Relaxed structures from a DFT study of RhCp(CO)2 adsorbed on Rh(211) precovered with 1.7 (Cp) per nm²

They can include metastable forms and reference structures, such as a clean host or a free molecule. Learned potentials proposed many of the starting structures, and made any amorphous part.

A slab (C22H20O2Rh121), relaxed in rev-vdW-DF2 with the first 60 atoms held:
165
Lattice="13.4753 0 0 -2.6951 13.2031 0 0 0 32.5" pbc="T T F"
Rh 6.738 0 6
Rh -0.27 1.32 6
Rh 6.199 2.641 6
Rh -0.808 3.961 6
Rh 5.66 5.281 6
Rh -1.347 6.601 6
Rh 5.121 7.922 6
Rh -1.887 9.242 6
Rh 4.582 10.562 6
Rh -2.426 11.883 6
Rh 2.156 0.44 6.778
Rh 8.624 1.76 6.778
Rh 1.617 3.081 6.778
Rh 8.085 4.401 6.778
Rh 1.078 5.721 6.778
Rh 7.546 7.042 6.778
Rh 0.539 8.362 6.778
Rh 7.007 9.682 6.778
Rh 0 11.002 6.778
Rh 6.468 12.323 6.778
Rh 11.05 0.88 7.556
Rh 4.043 2.2 7.556
Rh 10.511 3.521 7.556
Rh 3.504 4.841 7.556
Rh 9.972 6.161 7.556
Rh 2.965 7.482 7.556
Rh 9.433 8.802 7.556
Rh 2.426 10.122 7.556
Rh 8.894 11.443 7.556
Rh 1.887 12.763 7.556
Rh 0 0 8.334
Rh 6.468 1.32 8.334
Rh -0.539 2.641 8.334
Rh 5.929 3.961 8.334
Rh -1.078 5.281 8.334
Rh 5.39 6.601 8.334
Rh -1.617 7.922 8.334
Rh 4.851 9.242 8.334
Rh -2.156 10.562 8.334
Rh 4.312 11.883 8.334
Rh 8.894 0.44 9.112
Rh 1.887 1.76 9.112
Rh 8.355 3.081 9.112
Rh 1.347 4.401 9.112
Rh 7.816 5.721 9.112
Rh 0.808 7.042 9.112
Rh 7.277 8.362 9.112
Rh 0.27 9.682 9.112
Rh 6.738 11.002 9.112
Rh -0.269 12.323 9.112
Rh 4.312 0.88 9.89
Rh 10.78 2.2 9.89
Rh 3.773 3.521 9.89
Rh 10.241 4.841 9.89
Rh 3.234 6.161 9.89
Rh 9.702 7.482 9.89
Rh 2.695 8.802 9.89
Rh 9.163 10.122 9.89
Rh 2.156 11.443 9.89
Rh 8.624 12.763 9.89
Rh 13.191 1.319 10.654
Rh 6.182 2.633 10.655
Rh 12.644 3.956 10.658
Rh 5.641 5.282 10.654
Rh 12.107 6.602 10.663
Rh 5.107 7.923 10.662
Rh 11.576 9.241 10.664
Rh 4.572 10.56 10.67
Rh 11.033 11.874 10.668
Rh 4.029 13.197 10.66
Rh 2.133 0.422 11.397
Rh 8.604 1.73 11.427
Rh 1.592 3.076 11.388
Rh 8.055 4.394 11.398
Rh 1.044 5.726 11.397
Rh 7.519 7.052 11.413
Rh 0.522 8.371 11.414
Rh 6.999 9.679 11.419
Rh -0.013 10.986 11.413
Rh 6.453 12.326 11.427
Rh 11.05 0.877 12.184
Rh 4.039 2.189 12.175
Rh 10.508 3.503 12.191
Rh 3.494 4.849 12.174
Rh 9.971 6.173 12.193
Rh 2.962 7.504 12.199
Rh 9.435 8.806 12.193
Rh 2.43 10.124 12.198
Rh 8.899 11.441 12.22
Rh 1.892 12.742 12.199
Rh -0.003 0.009 13.026
Rh 6.453 1.315 13.024
Rh 12.936 2.634 13.036
Rh 5.905 3.961 13.026
Rh 12.39 5.275 13.034
Rh 5.375 6.606 13.038
Rh -1.612 7.929 13.033
Rh 4.852 9.245 13.034
Rh -2.153 10.565 13.039
Rh 4.307 11.883 13.027
Rh 1.864 1.769 13.692
Rh 8.311 3.102 13.666
Rh 1.329 4.386 13.692
Rh 7.786 5.691 13.67
Rh 0.794 7.005 13.681
Rh 6.714 11.001 13.668
Rh -0.296 12.351 13.682
Rh 7.218 8.33 13.819
Rh 0.218 9.673 13.825
Rh 8.831 0.441 13.897
Rh 4.244 0.902 14.412
Rh 3.714 3.508 14.409
Rh 10.18 4.831 14.394
Rh 3.181 6.114 14.411
Rh 8.617 12.777 14.443
Rh 10.722 2.234 14.47
Rh 9.646 7.438 14.465
Rh 2.635 8.763 14.48
Rh 9.09 10.093 14.478
Rh 2.086 11.455 14.481
C 8.511 1.134 15.986
C 7.358 8.276 15.979
C 0.337 9.697 15.987
C 6.316 12.996 16.033
H 7.462 1.409 16.099
H 5.687 12.116 16.179
C 9.627 2.046 16.311
C 8.455 7.323 16.27
H 6.324 8.034 16.251
C 1.406 8.713 16.274
H -0.702 9.482 16.258
C 7.919 9.613 16.258
C 0.932 11.022 16.274
C 7.759 13.037 16.349
C 10.804 1.246 16.513
H 7.283 10.449 16.544
H 8.268 6.287 16.555
H 1.189 7.684 16.565
C 9.646 8.061 16.58
C 2.617 9.418 16.584
C 9.314 9.486 16.576
C 2.323 10.851 16.584
H 0.33 11.884 16.565
H 9.464 3.033 16.747
H 11.71 1.58 17.016
H 8.233 12.272 16.972
H 10.537 7.656 17.06
H 3.489 8.988 17.078
H 9.927 10.241 17.072
H 2.951 11.591 17.082
O -0.893 8.19 18.89
O 0.161 12.24 19.463
C -0.276 8.764 19.682
C 0.37 11.258 20.036
Rh 0.69 9.688 20.966
H 2.574 7.391 21.532
H 3.644 9.867 21.663
C 2.142 8.255 22.028
C 2.703 9.546 22.099
C 0.877 8.277 22.733
C 1.77 10.382 22.812
H 0.216 7.424 22.862
H 1.913 11.436 23.036
C 0.68 9.575 23.269
H -0.164 9.907 23.866

A slab (C15H15Rh120), relaxed in rev-vdW-DF2 with the first 60 atoms held:
150
Lattice="13.4753 0 0 -2.6951 13.2031 0 0 0 25" pbc="T T F"
Rh 6.738 0 6
Rh -0.27 1.32 6
Rh 6.199 2.641 6
Rh -0.808 3.961 6
Rh 5.66 5.281 6
Rh -1.347 6.601 6
Rh 5.121 7.922 6
Rh -1.887 9.242 6
Rh 4.582 10.562 6
Rh -2.426 11.883 6
Rh 2.156 0.44 6.778
Rh 8.624 1.76 6.778
Rh 1.617 3.081 6.778
Rh 8.085 4.401 6.778
Rh 1.078 5.721 6.778
Rh 7.546 7.042 6.778
Rh 0.539 8.362 6.778
Rh 7.007 9.682 6.778
Rh 0 11.002 6.778
Rh 6.468 12.323 6.778
Rh 11.05 0.88 7.556
Rh 4.043 2.2 7.556
Rh 10.511 3.521 7.556
Rh 3.504 4.841 7.556
Rh 9.972 6.161 7.556
Rh 2.965 7.482 7.556
Rh 9.433 8.802 7.556
Rh 2.426 10.122 7.556
Rh 8.894 11.443 7.556
Rh 1.887 12.763 7.556
Rh 0 0 8.334
Rh 6.468 1.32 8.334
Rh -0.539 2.641 8.334
Rh 5.929 3.961 8.334
Rh -1.078 5.281 8.334
Rh 5.39 6.601 8.334
Rh -1.617 7.922 8.334
Rh 4.851 9.242 8.334
Rh -2.156 10.562 8.334
Rh 4.312 11.883 8.334
Rh 8.894 0.44 9.112
Rh 1.887 1.76 9.112
Rh 8.355 3.081 9.112
Rh 1.347 4.401 9.112
Rh 7.816 5.721 9.112
Rh 0.808 7.042 9.112
Rh 7.277 8.362 9.112
Rh 0.27 9.682 9.112
Rh 6.738 11.002 9.112
Rh -0.269 12.323 9.112
Rh 4.312 0.88 9.89
Rh 10.78 2.2 9.89
Rh 3.773 3.521 9.89
Rh 10.241 4.841 9.89
Rh 3.234 6.161 9.89
Rh 9.702 7.482 9.89
Rh 2.695 8.802 9.89
Rh 9.163 10.122 9.89
Rh 2.156 11.443 9.89
Rh 8.624 12.763 9.89
Rh 11.035 11.882 10.649
Rh 13.191 1.321 10.658
Rh 6.184 2.639 10.666
Rh 12.653 3.958 10.656
Rh 5.657 5.28 10.658
Rh 12.119 6.596 10.658
Rh 5.108 7.918 10.662
Rh 11.568 9.237 10.653
Rh 4.566 10.558 10.651
Rh 4.027 13.201 10.652
Rh 2.129 0.446 11.397
Rh 8.597 1.757 11.413
Rh 1.589 3.094 11.429
Rh 8.067 4.41 11.426
Rh 1.065 5.697 11.426
Rh 7.532 7.025 11.425
Rh 0.518 8.345 11.394
Rh 6.975 9.686 11.431
Rh -0.031 10.995 11.387
Rh 6.438 12.312 11.429
Rh 11.037 0.875 12.182
Rh 4.035 2.227 12.206
Rh 10.508 3.532 12.206
Rh 3.512 4.84 12.186
Rh 9.978 6.161 12.182
Rh 2.967 7.458 12.197
Rh 9.431 8.788 12.203
Rh 2.421 10.109 12.174
Rh 8.879 11.443 12.181
Rh 1.878 12.772 12.175
Rh 6.456 1.316 13.032
Rh 12.929 2.636 13.018
Rh 5.923 3.967 13.025
Rh -1.078 5.289 13.023
Rh 5.389 6.59 13.02
Rh -1.618 7.922 13.025
Rh 4.831 9.234 13.029
Rh 11.311 10.564 13.032
Rh 4.274 11.88 12.994
Rh 10.769 13.195 13.025
Rh 1.871 1.719 13.675
Rh 8.337 3.047 13.675
Rh 0.782 7.07 13.678
Rh 7.245 8.37 13.668
Rh 0.243 9.686 13.689
Rh -0.297 12.307 13.689
Rh 8.861 0.433 13.767
Rh 1.295 4.39 13.884
Rh 7.757 5.705 13.892
Rh 6.676 10.98 13.867
Rh 4.258 0.824 14.412
Rh 10.749 2.202 14.412
Rh 2.625 8.826 14.413
Rh 9.147 10.106 14.406
Rh 2.078 11.426 14.409
Rh 3.742 3.477 14.472
Rh 10.222 4.809 14.454
Rh 3.211 6.185 14.451
Rh 9.671 7.495 14.453
Rh 8.624 12.762 14.479
H 4.74 11.267 15.82
C 5.755 11.663 15.751
C 6.054 13.104 15.837
C 1.298 3.659 15.99
C 7.817 4.986 16.001
C 1.108 5.077 16.005
C 7.518 6.386 15.999
H 0.498 2.925 16.104
H 7.076 4.195 16.127
H 0.143 5.571 16.13
H 6.518 6.805 16.124
C 6.942 10.917 16.055
H 7.991 0.596 16.214
C 10.159 0.002 16.278
C 2.708 3.379 16.328
C 9.248 4.814 16.326
C 2.394 5.722 16.334
C 8.756 7.127 16.321
H 6.933 9.889 16.421
C 8.019 11.876 16.379
C 3.368 4.651 16.509
C 9.809 6.143 16.492
H 10.541 0.862 16.835
H 3.011 2.458 16.831
H 9.61 3.944 16.88
H 2.436 6.652 16.908
H 8.739 8.075 16.866
H 4.322 4.783 17.017
H 10.755 6.348 16.991
H 8.876 11.613 17.002
